DFT results

[optB88-vdW//rev-vdW-DF2] loss of one O atom from adsorbed N2O to the Cu(111) surface, leaving N2* and O* (remark: not checked against measurements): reaction energy for separately adsorbed reactants and products = -2.05 eV
[optB88-vdW//rev-vdW-DF2] Cl-precovered Rh(111) (4.0 Cl per nm²) with adsorbed O3, 1.01 nm² cell (remark: the same calculation in rev-vdW-DF2 missed its lab check on clean surfaces; an adsorbed state may be short-lived; it may split as it lands): binding energy to the surface (negative if bound) = -2.58 eV
[rev-vdW-DF2] B_W defect 4.6 Å below the W(100) surface, B relaxes off the site: height of the boron atom over the uppermost atoms of the pristine surface = -3.78 Å, off-centre displacement of the boron atom = 0.87 Å, minimum B–W interatomic distance = 2.29 Å, QTAIM charge of B = -0.69 e, maximum atomic displacement d_max in the host = 0.11 Å
[optB88-vdW//rev-vdW-DF2] decomposition of adsorbed CH3C(C)CC(CH)CH3 to adsorbed CH3C(C)CCCH3 and adsorbed CH on the Ru(10-11) surface (remark: the same calculation in rev-vdW-DF2 missed its lab check): activation energy from the adsorbed reactant = 0.68 eV
[r²SCAN] amorphous Ga2O3 (a-Ga2O3), Ga atom (with a share of the trapped electrons; neighbours O at 1.92, 1.94 and 1.97 Å; nearest metal Ga at 2.87 Å; 1.43 Å from the defect) at an O vacancy (charge 0; the missing O was bonded to 4 Ga; nearest metals Ga at 1.4 Å, Ga at 2.0 Å, Ga at 2.1 Å, Ga at 2.2 Å and Ga at 3.4 Å) (remark: not checked against measurements; a learned potential made the glass; with the core hole its sign may differ): initial-state Ga 1s core-level shift (CLS) from the mean Ga binding energy in the defect-free film = -0.34 eV, initial-state Ga 1s core-level shift (CLS) from the same atom's binding energy in the pristine structure = -0.37 eV
[r2SCAN+rVV10] otherwise passivated Si(001)-(2×1):Cl surface, reaction H2O(g) → OH* + H* (dissociative adsorption) at the two atoms of one dimer (bare Si and bare Si), 2.36 nm² cell: ZPE(TS) − ZPE(adsorbed reactants) = -0.16 eV, ΔE_ZPE of the TS, referenced to infinitely separated reactants = -0.04 eV, ΔZPE of adsorption prior to reaction = 0.12 eV, zero-point correction to the reaction energy (from the separated reactants to the product) = 0.02 eV
[r2SCAN+rVV10] amorphous InGaZnO4, reaction Ga-O + H2 → Ga-H + H-O of one molecule with one Ga-O bond, at one 1.86 Å bond picked as typical, with the attacked Ga bonded to 4 O, and the leaving O to 2 Ga, 1 Zn and 1 In at angles of 83°, 98° and 116° to the bond, in the product (remark: a learned potential made the glass; other bonds change too; reducing the cations instead may be far more favourable; the attacked bond doesn't fully break): atoms-in-molecules (AIM) charge on the Ga undergoing attack = 1.65 e, AIM charge on the departing oxygen atom = -1.32 e, Bader charge of the molecule's attacking hydrogen = -0.32 e, Bader effective charge of the H atom that undergoes transfer = 0.65 e
[HSE] zinc-blende GeSi [F-43m], Ag on Ge's site: nearest-neighbour Ag–Si distance, charge state +1 = 2.41 Å, displacement of Ag from the lattice site in charge state +1 = 0.17 Å, nearest-neighbour Ag–Si distance, charge state 0 = 2.39 Å, displacement of Ag from the lattice site in charge state 0 = 0.09 Å, nearest-neighbour Ag–Si distance, charge state -1 = 2.37 Å, displacement of Ag from the lattice site in charge state -1 = 0.05 Å
[rev-vdW-DF2] Cl in place of one N atom in the top plane of the TiN(100) surface, Cl relaxes off the site (remark: run without spin, though it may be magnetic): height of the chlorine atom over the uppermost atoms of the pristine surface = 1.46 Å, off-centre displacement of the chlorine atom = 1.46 Å, minimum Cl–Ti interatomic distance = 2.74 Å, minimum Cl–N interatomic distance = 3.31 Å, QTAIM charge of Cl = -0.76 e, maximum atomic displacement d_max in the host = 0.13 Å
[r²SCAN] Σ9 (110)/(-7-78)[1-10] asymmetric tilt grain boundary in bcc Ta (remark: not checked against measurements; may depend on the cell's size): work of separation into two free surfaces = 4.14 J/m²
[HSE] rhombohedral barium titanate, Cr in an interstitial position (Cr_i) (remark: a lower state may be missing; this method missed its lab check on levels): spectral width of the emission at T = 300 K (e⁻ capture, initial q = +3) = 0.66 eV
[r2SCAN+rVV10] silanol-terminated SiO2(101) in the α-cristobalite structure, α_OH = 4.9 OH/nm² (single silanols only), reaction O-Ta(NMe2)4* + H2O → O-Ta(NMe2)3(OH)* + HNMe2 (co-reactant's ligand exchange; following O-H* + Ta(NMe2)5 → O-Ta(NMe2)4* + HNMe2; the grafted Ta is bonded to one O of the surface), 1.63 nm² cell: QTAIM (Bader) charge of the reacting Ta atom at the transition state = 2.79 e, QTAIM (Bader) charge of the reacting N atom at the transition state = -1.23 e, QTAIM (Bader) charge of the reacting O atom at the transition state = -1.27 e, QTAIM (Bader) charge of the reacting H atom at the transition state = 0.58 e
[r2SCAN+rVV10] Y–Ce co-doped polar o-phase ZrO2 (Pca2_1) with Y on 12.5% and Ce on 6.25% of cation sites, compensated by vacancies on 3.12% of O sites, stress-free, one quasi-random Zr26Y4Ce2O62 cell (remark: the polar phase is strongly distorted): Y effective coordination number = 6.7, average bond length of Y = 2.278 Å, Zr effective coordination number = 6.5, average bond length of Zr = 2.144 Å, Ce effective coordination number = 7.5, average bond length of Ce = 2.319 Å
[HSE] interstitial H in amorphous In-Ga oxide (In:Ga = 1:5), 180-atom sample no. 1 (remark: a learned potential made the glass; the activation energy is too high, to judge by measurements): long-range migration barrier from the lowest-energy site, charge state +1 = 1.45 eV
[HSE06 (relaxed in HSE06)] N on O's site in amorphous Ga-Zn oxide (Ga:Zn = 1:5), at an O site originally bonded to Ga at 1.82 Å, Ga at 1.84 Å, Zn at 1.98 Å (remark: a learned potential made the glass; not checked against measurements, and a related check on crystals missed; the RPA puts such levels lower in energy; one site in one model): (+/−) charge transition level below the CBM = 1.81 eV
[r²SCAN] amorphous InGaZnO_x (In/Ga/Zn molar ratio 4/2/3), Zn atom (bonded to 4 O; 3.40 Å from the defect) at an O vacancy (charge 0; the missing O was bonded to 3 In and 1 Zn; nearest metals Zn at 1.8 Å, In at 2.1 Å, In at 2.6 Å, In at 2.7 Å and Ga at 3.1 Å) (remark: not checked against measurements; a learned potential made the glass; with the core hole its sign may differ): initial-state Zn 1s core-level shift (CLS) from the mean Zn binding energy in the defect-free film = 0.07 eV, initial-state Zn 1s core-level shift (CLS) from the same atom's binding energy in the pristine structure = 0.06 eV
[r²SCAN] germanium (space group Fd-3m) substitutionally doped with thallium to 6.8×10²⁰ atoms/cm³ (1.56 atomic percent), periodic array of neutral dopants, at the undoped r2SCAN lattice, no spin-orbit coupling, conduction band edge taken at L (remark: not checked against measurements): change in energy on doping of the lowest level arising from the conduction band edge splitting = 0.028 eV, spectral weight of the lowest level formed by splitting of the conduction band edge E_c = 73 %, energy shift on doping of the second-lowest component of the split conduction band minimum = 0.186 eV, spectral weight of the second-lowest sublevel of the split CBM = 17 %
[harmonic transition-state theory on r2SCAN+rVV10//rev-vdW-DF2] NH* → H* + N* on Si-terminated CoSi2(111) (remark: the same calculation in rev-vdW-DF2 missed its lab check on barriers): log10(k_f/s⁻¹) at 200 °C = -5.0, log10(k_f/s⁻¹) at 300 °C = -1.8, log10(k_f/s⁻¹) at 400 °C = 0.5
[r²SCAN] m-zirconia, pair made of Zr-site Si and Zr-site Ti (Si_Zr–Ti_Zr), charge 0, C1 symmetry, local vibrational mode: the highest of 3, mainly a stretch of O-Si (remark: its lab check passed, but had no case like this; the structure may be metastable in r2SCAN): isotopic shift Δν in the harmonic approximation (³⁰Si relative to ²⁸Si at the Si atom of the defect) = -10.7 cm⁻¹, ¹⁶O → ¹⁸O isotope shift of the harmonic frequency for an O atom 1.64 Å from the defect Si atom = -15.2 cm⁻¹
[r2SCAN+rVV10] a free-standing (010) film of 5 cation layers cut from polar orthorhombic (Pca21) HfO2, polar axis c, bare (remark: not checked against measurements; it may have no barrier to the lower form; only metastable): surface formation energy (mean of both faces) = 2.40 J/m², ΔE_tot w.r.t. the bulk P21/c phase = 834.4 meV per cation, ΔE above the lowest-energy configuration found for the same film = 126 meV per cation, magnitude of the vacuum-level step across the film = 0.06 eV
[r2SCAN+rVV10] otherwise H-covered Ge(001) with a (2×1) reconstruction, reaction SbH3(g) → SbH2* + H* (dissociative adsorption) at the two atoms of one dimer (bare Ge and bare Ge), 2.56 nm² cell (remark: this method missed its lab check on barriers): activation barrier from the adsorbed state = 0.44 eV, ΔE‡ measured from the infinitely separated reactants = -0.30 eV, reverse barrier height E_b,rev = 1.82 eV
[transition-state theory on r2SCAN+rVV10] clean (110) facet of Mo, reaction SiMe3(OMe) → C4H11OSi* + H* (by C-H scission; SiMe3(OMe) = methoxytrimethylsilane), 1.12 nm² cell, gas at 10 Pa (remark: this method missed its lab check on sticking probabilities; assumes that the H is carried off; with estimated vibrations): log10(r_net / s⁻¹) per site at 150 °C, competing reactions neglected = 4.4, log10(r_net / s⁻¹) per site at 250 °C, competing reactions neglected = 4.3, log10(r_net / s⁻¹) per site at 350 °C, competing reactions neglected = 4.0, log10(r_net / s⁻¹) per site at 450 °C, competing reactions neglected = 3.6
[detailed balance with unit sticking on rev-vdW-DF2] SiH3OCH3* on Si-terminated NbSi2(10-12) (remark: this method missed its lab check on binding energies; some starts fell apart, so it may be short-lived): log10 k_des (s⁻¹) at 200 °C = 5.9, log10 k_des (s⁻¹) at 300 °C = 8.1, log10 k_des (s⁻¹) at 400 °C = 9.5
[rev-vdW-DF2 with HSE06 band edges] wurtzite beryllium oxide, Be-site Si (Si_Be), with the pure elements as reservoirs (remark: an unsure finite-size correction; not checked against measurements): formation energy (E_F = E_g/2) = 4.64 eV, most stable charge state with the Fermi level at midgap = 2 e
[r2SCAN+rVV10//rev-vdW-DF2] Al(C2H5)2F* → Al(C2H5)2* + F* on the Al-terminated Al3Ta(110) surface (remark: this method puts whole depositions too far uphill): reaction energy for separately adsorbed reactants and products = 0.81 eV
[TASK on r2SCAN geometries] P63mc phase of ZnO incorporating 1.2×10²¹ Nb atoms per cm³ in place of 2.78% of its Zn atoms, periodic array of neutral dopants, at the undoped r2SCAN lattice, site symmetry m, no spin-orbit coupling (remark: the same calculation in HSE06 missed its lab check; another form is close in energy, and other methods may prefer it): rigid-band blue shift of the absorption edge of the undoped host at the same electron density = 1.281 eV, electron optical mass (pristine host, rigid-band model, same carrier concentration) = 0.460 m0, bare plasma energy for the same number of electrons in the rigid bands of the undoped host = 1.88 eV
[PBE0-D3(BJ) on r2SCAN+rVV10 geometries] amorphous SiBCN containing 8 atomic percent hydrogen (modeled as Si28B24N54C8H10), one CH4 molecule, at one cell's lowest site, centred 2.84 Å from the nearest atom of the undisturbed glass, closest contact H to H 2.43 Å (remark: not checked against measurements; the glass is a bond-switching model; for the intact gas, which may also react with the glass): insertion energy (from the gas phase, negative when bound) = -0.41 eV
[CCSD(T)//ωB97X-D3(BJ)] gas-phase DI channel e⁻ + FeOCl → 2e⁻ + FeCl⁺ + O (remark: not checked against measurements; some of this molecule's thresholds have a large triples correction; a ground state's spin is unsure): 0 K thermochemical threshold energy = 12.81 eV
[HSE] Ti on Hf's site in a stack of amorphous HfO2 and amorphous SiO2 between TiN(001) electrodes with 1.7 more O per nm², 2.1 Å from the electrode's outer plane at interface 1 (with the amorphous HfO2), at a site bonded to 1 N + 6 O, 8.6×10¹³ per cm² (remark: one site in one model; includes a wider rearrangement of the stack; a hybrid's energy for a metal is a doubtful reference; not checked against measurements): formation energy at the electrode's Fermi level (against hcp Ti and hcp Hf) = 0.43 eV
[PBEsol ΔSCF on r2SCAN+rVV10 geometries] bare β-Si3N4(0001), C atom (bonded to 2 H, C and S) of intact adsorbed EtSH, coverage 0.67 per nm² (remark: not checked against measurements; the surface is metastable, as it has a lower form; at best metastable, as a reacted form is lower): core-level C 1s binding-energy shift (relative to C bonded to 2 H, C and S in gaseous EtSH) = -0.20 eV
[collision-limit rate theory on r2SCAN-D4//ωB97X-D3(BJ)] gas-phase ligand-exchange reaction MoO2Br2 + AlCl3 → MoO2BrCl + AlBrCl2 (remark: not checked against measurements; no saddle was found, and the real rate may be far lower): log10 of an upper limit on the rate constant (cm³ molecule⁻¹ s⁻¹) at 100 °C in the high-pressure limit = -10.0, log10 of an upper limit on the rate constant (cm³ molecule⁻¹ s⁻¹) at 200 °C in the high-pressure limit = -9.8, log10 of an upper limit on the rate constant (cm³ molecule⁻¹ s⁻¹) at 300 °C in the high-pressure limit = -9.7, log10 of an upper limit on the rate constant (cm³ molecule⁻¹ s⁻¹) at 400 °C in the high-pressure limit = -9.7
[DD-r2SCAN + one-dimensional multiphonon theory with HSE06 coupling] α-Al2O3 [R-3c], P on Al's site, net spin 1 μB at charge -1 and 0 μB at charge -2 (remark: such values missed their lab check badly, and real capture can be far faster): electron trapping cross-section at 300 K, direct multiphonon mechanism, trap charge -1 before capture = 7.4e-20 cm²